DFT results

| crystal | symmetry | method | result |
|---|---|---|---|
| PbPd2Ho2 (211) surface | P4/mbm, tetragonal | r2SCAN | γ_surf 1.11 J/m² |
| Zr3Ce5O16 (100) surface | C222, orthorhombic | r²SCAN+rVV10 | γ_surf 1.88 J/m² |
| wurtzite TlAs | - | r²SCAN+rVV10 | bulk modulus B 48 GPa |
| VHf8Zn7F48 | R-3, rhombohedral | PBE0 | atomic volume 16.4 Å³ per atom |